First-principles data

Within r²SCAN+rVV10, interstitial Mo in zinc-blende GaSb in F-43m (remark: this charge state isn't settled) is found to have a shortest Mo–Ga bond length, q = +2 of 2.64 angstrom.